When Al substituting for C (site 1 of 2) in Si6C (R3m) (1 in 8) is calculated with r²SCAN+SOC, the density of states within about 0.4 eV of the Fermi level is 0.120 states/eV per atom.
When CaMgSe2 (No. 38) is calculated with PBEsol+D3(BJ) (remark: doubtful: it includes the strain energy of another functional's geometry), the energy of formation is -1.50 eV/atom.